r²SCAN+rVV10 run on tetragonal P4mm BaTiO₃ (001) grown on a SrO-terminated SrRuO₃(001) bottom electrode and capped with an Au(001) top electrode, in short circuit, 17 cation planes thick, ending in TiO2, cubic perovskite SrRuO3 and fcc Au strained to fit the film, abrupt single-domain model, polarized away from the top interface, reached by spontaneous reversal from the opposite polarity, planes counted from the interface that the polarization points away from (remark: not checked against measurements) finished: mean QTAIM charge of the cations in cation plane 1 = 2.24 e, mean QTAIM charge of the cations in cation plane 2 = 1.57 e, mean QTAIM charge of the cations in cation plane 3 = 2.30 e, mean QTAIM charge of the cations in cation plane 4 = 1.56 e, mean QTAIM charge of the cations in cation plane 5 = 2.30 e, mean QTAIM charge of the cations in cation plane 6 = 1.56 e
G0W0@ωB97X-D3(BJ)//ωB97X-D3(BJ) run on gaseous WCl2Br, name: bromodichlorotungsten (remark: not checked against measurements) finished: binding energy of occupied level 13, counted from the highest, with levels of like energy grouped = 25.1 eV
LAK on r²SCAN geometries run on a-InGaO (In:Ga = 2:1), O atom (bonded to 1 In and 2 Ga at 1.89 to 2.11 Å), melt-quench model no. 8, without defects (remark: such values missed their lab check; a learned potential made the glass) finished: ¹⁷O NMR quadrupolar coupling parameter C_Q = 4.41 MHz
r²SCAN + T-matrix and Boltzmann transport run on beta-silicon nitride (P6₃/m, No. 176), platinum interstitial defect, neutral point defects, number density 1·10²⁰ cm⁻³ (remark: this method missed its lab check; the change in the bonds probably reaches beyond the atoms calculated; this method makes the pure crystal's conductivity far too high) finished: average rate of phonon scattering by defects at 2 THz = 92 ns⁻¹, average rate of phonon scattering by defects at 3 THz = 14 ns⁻¹, average rate of phonon scattering by defects at 4 THz = 13 ns⁻¹, average rate of phonon scattering by defects at 6 THz = 39 ns⁻¹, average rate of phonon scattering by defects at 8 THz = 99 ns⁻¹, average rate of phonon scattering by defects at 12 THz = 77 ns⁻¹
r2SCAN meta-GGA run on wurtzite AlN (P63mc), Ga on Al's site next to Ge on Al's site, charge -1, atom: Ge with 3 N at 2.01 to 2.02 Å, part of the defect finished: ground-state Bader charge of Ge = 1.00 e
DFT (PBEsol) run on bare Mo(110), band of the antisymmetric C-H stretch of CH2 bonded to C and Ru (2 modes per cell) at the reacting site after the step Ru(dmbd)(CO)3 → Ru(dmbd)(CO)2* + CO* (dmbd = 2,3-dimethylbutadiene), 1.1 nm² cell (remark: such values missed their lab check in r2SCAN+rVV10; the product may have lower forms) finished: intensity-weighted ⟨ν̃_harm⟩ = 3111 1/cm
ωB97M-V/SMD//B3LYP-D4 run on first transition state in the aqueous oxidation of the Si-Si bond of Si(OH)F-Si on an edge of a ten-atom cage cut from silicon and capped with H, as on a (100) face (a cluster model of silicon) by peracetic acid with HF, 3 further explicit waters, etchant at 1 mol/L, its parts already together, multistep oxidation; at this point: Si-O forms and H transfer finished: Wiberg bond order between the central Si and the leaving Si = 0.91, IAO net charge q(Si) of the central atom = 1.13 e, IAO charge q(Si) of the leaving atom = -0.03 e, Wiberg bond index of the forming Si–O bond = 0.27
LAK on r²SCAN geometries run on amorphous InGaZnO_x (In/Ga/Zn molar ratio 3/2/1), In atom (bonded to 6 O at 2.08 to 2.40 Å), melt-quench model no. 7, without defects (remark: such values missed their lab check, which had only other elements; a learned potential made the glass) finished: ¹¹⁵In quadrupole coupling C_Q (eQV_zz/h) = -230 MHz
RPBE//rev-vdW-DF2 run on elementary step SiH₃N(CH₃)₂(ads) → SiH₂N(CH₃)₂(ads) + H(ads) on CH₂CHCH₂-precovered (2.9 nm⁻²) δ-Ni₂Si(100) with Ni termination, indexed in the b < a < c setting, simulation cell of 1.05 nm² in the surface plane (remark: the layer rearranges into a higher form than its reference, and a lower one may exist) finished: E_TS − E(gas-phase reactant) = 0.00 eV, TS energy shift, covered minus clean surface, gas-referenced = 1.08 eV
harmonic transition-state theory on RPBE//rev-vdW-DF2 run on the reaction chd* → cyclo[CH2CHCHCHCHCH]* + H* on Si/Ti-terminated C54-TiSi2(131) (axes a < b < c), chd: 1,3-cyclohexadiene finished: 200 °C forward rate constant, log10(k/s⁻¹) = 6.2, 300 °C forward rate constant, log10(k/s⁻¹) = 7.3, 400 °C forward rate constant, log10(k/s⁻¹) = 8.1, log10 of the reverse rate coefficient in s⁻¹ per surface site at 300 °C, for unit coverages of the reacting species = 9.8, log10 of the reaction probability per gas-surface collision at 300 °C = -7.1
PBEsol on rescaled r²SCAN geometries run on iridium (Fm3̄m, No. 225), brittle cleavage along a (111) sheet of Zr solutes occupying Ir lattice sites, 3.91 Zr atoms/nm² (1 per 4 primitive surface cells), charge-neutral supercell, cleaved between atomic layers 2.22 Å apart (remark: the same calculation in r2SCAN missed its lab check) finished: change in relaxed work of separation per Zr atom (bulk-to-surface segregation energy, negative if embrittling) = -0.37 eV, relative change in relaxed W_sep vs. the pure crystal = -4.3 %
HSE06 on r²SCAN geometries run on a-InZnO (In:Zn = 1:5), O atom (bonded to 4 Zn; 3.44 Å from the defect) at interstitial H (charge -1; as a hydroxyl; nearest metals Zn at 2.5 Å, Zn at 2.5 Å, Zn at 2.6 Å, Zn at 2.7 Å and In at 2.9 Å) (remark: such values missed their lab check; a learned potential made the glass; it may ionize in a larger cell; metals trap two of the electrons, and in HSE06 such forms are almost never as stable as charge +1; includes a lasting rearrangement of the glass; the sign means little, as η is near 1) finished: ¹⁷O NMR quadrupolar coupling parameter C_Q = -2.09 MHz